{"compound": "Mg2ZnN2", "space_group": "I4/mmm", "system": "(211)-oriented surface, terminated by Mg over N", "method": "DFT (r2SCAN)", "tensile surface stress averaged over directions [N/m]": 0.6}
{"compound": "Cu3Sn", "space_group": "Cmcm", "system": "(110)-oriented surface, terminated by Cu over Cu, Sn, Cu and Cu", "method": "DFT (r2SCAN)", "work function [eV]": 4.57}